Calculated properties

[HSE06] Lu2Ni2In (space group Cmmm), with the a axis shorter than b (remark: not checked against measurements): a-axis ρ₀λ figure of merit in the constant-mean-free-path approximation = 9.74 ×10⁻¹⁶ Ω m², (ρ₀λ)_b, constant mean free path = 27.8 ×10⁻¹⁶ Ω m², ρλ along the c axis at constant λ = 11.2 ×10⁻¹⁶ Ω m², (ρ₀λ)_avg, average over transport directions, constant mean free path = 13.2 ×10⁻¹⁶ Ω m²